| compound | space group | case | theory | remark | result |
|---|---|---|---|---|---|
| calcium and hafnium co-doped AlN, hexagonal BN-like polymorph with planarity enforced, 8.33% and 8.33% of cation sites respectively | - | cell and ions relaxed to zero stress, single Al40Ca4Hf4N48 SQS cell | r2SCAN+rVV10 | - | CN_eff(N) 4.3; mean bond length at N sites 1.980 Å |
| gas-phase GaF(NH2) fragmenting into Ga(NH2) and atomic fluorine | - | - | PBE0-D3(BJ)//ωB97X-D3(BJ) | not checked against measurements | 0 K bond dissociation energy 3.47 eV |
| gas-phase dissociative electron attachment e⁻ + InCl2(OEt) → InCl(OEt) + Cl⁻ | - | - | PBE0-D3(BJ)//ωB97X-D3(BJ) | not checked against measurements | thermochemical threshold at 0 K 0.11 eV |
| amorphous ternary oxide containing indium and gallium in a mole ratio of 1 to 1 | - | Ga atom (neighbours O at 1.83, 1.86 and 1.89 Å; H at 1.58 Å; nearest metal Ga at 2.90 Å; 1.58 Å from the defect) at an O vacancy holding two H (charge +2; as one H on metal and a hydroxyl; the missing O was bonded to 1 In and 2 Ga; nearest metals Ga at 1.6 Å, In at 2.1 Å, Ga at 2.7 Å, Ga at 3.0 Å and In at 3.2 Å) | HSE06 ΔSCF on r2SCAN geometries | not checked against measurements; a learned potential made the glass; without the cell's charged background, about 0.2 eV higher per unit of positive charge | Ga 2p core-level binding energy shift relative to the Ga average in the defect-free film 0.15 eV |
| interstitial O near the interface of amorphous HfO2 on amorphous InGaZn4O7 | - | 2.8 Å into the amorphous InGaZn4O7 from interface 1, bonded to 1 In + 1 O + 1 Zn at charge +1, bonded to 1 Ga + 3 Zn at charge -2 | HSE | one site in one model | integrated spin density in charge state +1 1 Bohr magnetons; nearest-neighbour distance of the O atom (O–O), q = +1 1.308 Å; IAO atomic charge of O for the defect in charge state +1 -0.33 e; highest Hirshfeld atomic spin density, on O, q = +1 0.48 Bohr magnetons |
| bare Ir(111) | - | surface Ir atom (bonded to 9 Ir, and to Cl of the adsorbate; 0.1 Å above the adsorbate-free surface's top heavy atom; one of 2 alike) beside intact adsorbed HfCl4, coverage 0.98 per nm² | r2SCAN on r2SCAN+rVV10 geometries | - | Bader effective charge of iridium in the ground state 0.05 e; Bader charge on core-ionised Ir, counting the hole's positive charge -0.10 e |
| rutile GeO2 | P42/mnm | Al on Ge's site, charge 0, spin 1/2, about Cs symmetry | r2SCAN on HSE06 geometries | - | integrated spin density summed over all Al sites -0.01 electrons; integrated spin density summed over all Ge sites -0.04 electrons; integrated spin density summed over all O sites 1.04 electrons |
| isolated Ti⁰–Zr⁰ atom pair | - | lowest electronic state found, relative to the separated-atom limit | scalar-relativistic Hartree-Fock | not checked against measurements | V(r = 0.6 Å) 873.6 eV; V(r = 0.7 Å) 525.1 eV; V(r = 0.8 Å) 316.2 eV; V(r = 0.9 Å) 193.5 eV; V(r = 1 Å) 123.4 eV; V(r = 1.1 Å) 79.43 eV |
| AlPdLu | No. 189 | cell and coordinates from the r²SCAN meta-GGA | HSE | - | ρλ along the a axis at constant λ 17.6 ×10⁻¹⁶ Ω m²; (ρ₀λ)_c, constant mean free path 7.71 ×10⁻¹⁶ Ω m²; ρ·λ (constant-MFP model, with ρ taken as 3/Tr σ) 12.3 ×10⁻¹⁶ Ω m² |
| IrMo2B2 | No. 58 | r2SCAN-relaxed structure, c < a < b | r2SCAN with spin–orbit coupling + Boltzmann transport with a constant mean free path | not checked against measurements | orbital MR (B ⊥ I, Bλ = 100 T nm, three-axis average) 3.8 %; orbital MR (B ⊥ I, Bλ = 1000 T nm, three-axis average) 74 %; longitudinal orbital MR (three-axis average, field × mean free path = 100 T nm) 0.93 %; longitudinal orbital MR (three-axis average, field × mean free path = 1000 T nm) 16 % |
| Na_W in a-W2N | - | averaged over sites | PBEsol on r2SCAN geometries | not checked against measurements; a learned potential made the glass; only 1 site gave a value; sites were chosen for an easy hop of the host's atom | vacancy binding energy, E_b, with a neighbouring W vacancy (positive if attractive) 0.60 eV; energy barrier for hopping into an adjacent W vacancy 0.21 eV; vacancy-hop activation energy relative to W self-diffusion (migration barrier difference minus binding energy) -1.99 eV |
| the gas-phase dissociative electron attachment e⁻ + TaOCl3 → TaOCl2 + Cl⁻ | - | - | B2GP-PLYP-D3(BJ)//ωB97X-D3(BJ) | not checked against measurements | thermochemical threshold at 0 K 1.42 eV |
| CdAg2Mg | No. 225 | - | r2SCAN with spin–orbit coupling | not checked against measurements | dimensionless electron–phonon coupling λ_el-ph 0.290; transport EPC constant λ_tr 0.297; Allen-Dynes logarithmic average phonon frequency 9.41 meV |
| single Nb atom on freestanding 1H-TaS2 monolayer with one S vacancy in the top S layer | - | - | RPBE on rev-vdW-DF2 geometries | not checked against measurements; from below, a trap on the path costs more to leave | crossing barrier from the upper face to the lower face, with the landed adatom as initial state 2.26 eV; out-of-plane diffusion barrier across the sheet from the bottom side, from the landing site 2.08 eV |
| reaction cyclo[C(C)CCHCHCH]* → cyclo[CCCHCHCH]* + C* on Al/Ni-terminated NiAl(110) | - | - | r2SCAN+rVV10//rev-vdW-DF2 | not checked against measurements | Δ_rE for separately adsorbed species 0.07 eV |
| amorphous In-Zn oxide (In:Zn = 2:1) | - | Zn atom (with a share of the trapped electrons; neighbours O at 1.98, 2.00 and 2.09 Å; nearest metal In at 2.58 Å; 1.82 Å from the defect) at an O vacancy (charge 0; the missing O was bonded to 3 In and 1 Zn; nearest metals In at 1.7 Å, Zn at 1.8 Å, In at 2.2 Å, In at 3.0 Å and In at 3.3 Å) | r²SCAN | a learned potential made the glass; it may ionize in a larger cell | excess s-electron population in the atomic sphere over that of the same atom in the absence of the defect 0.06 |
| cubic ceria | - | Si(Ce), chemical potentials referenced to the elemental phases | HSE | a hybrid suits this metal reservoir poorly; not checked against measurements | defect formation energy with E_F halfway between the VBM and CBM 4.89 eV; thermodynamically stable charge state at E_F = E_VBM + E_g/2 0.00 e; ΔE_f(q = +4) with the Fermi energy at the VBM -0.34 eV; ΔE_f(q = +3) with the Fermi energy at the VBM 0.54 eV; ΔE_f(q = 0) with the Fermi energy at the VBM 4.89 eV |
| niobium | - | Al(Nb) | GGA-PBEsol | this method missed its lab check | relaxation volume -2.2 Å^3 |
| a-InGaZnO4 model prepared by cooling at 270 K/ps | - | O atom (of a hydroxyl; neighbours Ga at 1.97 Å (which has 5 O), In at 2.22 Å (6 O), In at 2.48 Å (6 O); H at 0.978 Å; 0.98 Å from the defect) at an O vacancy holding two H (charge +2; as one H on metal and a hydroxyl; the missing O was bonded to 2 In and 2 Zn; nearest metals Zn at 1.7 Å, Zn at 1.9 Å, In at 2.9 Å, In at 3.4 Å and Ga at 3.5 Å) | r2SCAN ΔSCF | a learned potential made the glass; includes a lasting rearrangement of the glass; without the cell's charged background, about 0.2 eV higher per unit of positive charge | O 1s core-level binding energy shift relative to the O average in the defect-free film 1.52 eV |
| (111)-oriented titanium monosilicide surface | No. 62 | outer planes as cut: Si/Ti/Ti/Si at depths of 0.0/0.3/0.5/0.8 Å, axes: 6.5 × 3.6 × 5.0 Å | RPBE//rev-vdW-DF2 | not checked against measurements | WF 3.9 eV |
| gas-phase dissociative ionization e⁻ + Ga(CH2SiMe3)Cl2 → GaCl2⁺ + CH2SiMe3 + 2 e⁻ | - | - | ωB97M-V//ωB97X-D3(BJ) | not checked against measurements | thermochemical threshold at 0 K 11.42 eV |
| an adatom of Si on free-standing monolayer 2H-WS2 | - | - | HSE | such sites, shapes and spins missed their lab check | total spin moment, charge state +2 0.0 Bohr magnetons; nearest-neighbour Si–S distance in charge state +2 2.33 Å; height of the Si atom above the outermost atomic plane (q = +2) 1.38 Å; Bader charge of Si for the defect in charge state +2 1.32 e; total spin moment, charge state +1 1 Bohr magnetons; nearest-neighbour Si–S distance in charge state +1 2.35 Å |
| gas-phase BClBr fragmenting into BBr and atomic chlorine | - | - | ωB97M-V//ωB97X-D3(BJ) | not checked against measurements | 0 K bond dissociation energy 3.48 eV |
| gaseous SnFBr | - | name: bromofluorotin | B2GP-PLYP-D3(BJ)//ωB97X-D3(BJ) | not checked against measurements | vertical ionization energy 10.26 eV; adiabatic ionization energy 10.13 eV; EA_v 1.18 eV; adiabatic electron affinity 1.39 eV; VDE of the anion 1.51 eV |
| the reaction CCHCCHCHCC* → CCHCHCCHC* + C* on Ru(0001) | - | - | rev-vdW-DF2 | - | stretched C–C distance of the dissociating bond in the transition state 1.97 Å; rigid-slab imaginary frequency at the first-order saddle point, given as a positive number 383 cm^-1; net adsorbate charge at the transition state from Bader analysis -1.70 e; zero-point vibrational energy correction to the forward reaction barrier -0.07 eV |
| hydroxylated (-111) face of monoclinic-phase HfO2 bearing 2.3 terminal and 2.3 bridging OH groups per square nanometer | - | surface Hf atom (bonded to 6 O, and to N of the adsorbate; 1.8 Å below the adsorbate-free surface's top heavy atom; one of 2 alike) beside the adsorbed product of the step O-H* + Mo(NtBu)2(NMe2)2 → O-Mo(NtBu)2(NMe2)* + HNMe2, 0.76 nm⁻² coverage | HSE06 ΔSCF on r2SCAN+rVV10 geometries | its lab check passed, but had no case like this; the product may have lower forms; less sure for a transition metal in a compound | Hf 4f7/2 binding energy shift relative to the substrate peak 0.05 eV |
| bare AlN(10-10) surface | - | recoil ejection of N from the surface, kick 25° from the outward normal at a random open azimuth to the N atom, which has 3 N-Al bonds to the surface and is outermost, 0.93 nm² cell at 0 K | r2SCAN molecular dynamics | not checked against measurements; from the kinematics of one elastic head-on hit from behind, so not a sputtering threshold | lowest helium-ion bombardment energy capable of producing the threshold recoil 14.5 eV; lowest neon-ion bombardment energy capable of producing the threshold recoil 10.4 eV; lowest argon-ion bombardment energy capable of producing the threshold recoil 13.0 eV; lowest krypton-ion bombardment energy capable of producing the threshold recoil 20.4 eV; lowest xenon-ion bombardment energy capable of producing the threshold recoil 28.8 eV; minimum incident electron energy to transfer the threshold recoil energy 60.4 keV |
| wurtzite Al0.75Sc0.25N with Y on 8.33% of the cation sites | - | (0001) film at +3% biaxial strain, one quasi-random Al32Sc12Y4N48 cell | r2SCAN+rVV10 | this method missed its lab check | high-frequency dielectric constant perpendicular to the c axis 5.10; ε_∞,∥ 5.35 |
| atomic H adsorbed on bare zinc-blende ZnS(110) | - | adsorbate density 0.82 nm^-2 | r2SCAN+rVV10 | this method missed its lab check; a bond of the surface opens | ΔE_ads (negative means binding) -0.65 eV; adsorption energy relative to ½ H2 1.68 eV |
| clean copper (111) surface | - | reaction HfCp(NMe2)3 → C11H22HfN3* + H* (by C-H scission; HfCp(NMe2)3 = (cyclopentadienyl)tris(dimethylamido)hafnium) at a full inhibitor layer of 3-hexyne (bound by hexyne → C6H9* + ½ H2; 2.7 per nm²), cell footprint 1.48 nm² | rev-vdW-DF2//r2SCAN+rVV10 | not checked against measurements; an unconfirmed saddle; the inhibitors move aside, over an unknown barrier | E_TS relative to the separated reactants 1.04 eV; activation energy E_a referenced to the adsorbed state 1.76 eV; increase in TS energy caused by the inhibitor, relative to the uninhibited surface, each at its best site 1.38 eV |
| amorphous phase of In-Ga-Zn-O with 2:2:1 cation stoichiometry | - | In atom (bonded to 5 O at 2.06 to 2.31 Å), pristine structure from quench run 1 | LAK on r2SCAN geometries | such values missed their lab check, which had only other elements; a learned potential made the glass; the sign means little, as η is near 1 | ¹¹⁵In quadrupolar coupling constant C_Q -91 MHz |
| the gas-phase dissociative ionization e⁻ + GeCl2(OH)2 → GeCl(OH)2⁺ + Cl + 2 e⁻ | - | - | PBE0-D3(BJ)//ωB97X-D3(BJ) | not checked against measurements | thermochemical threshold at 0 K 11.94 eV |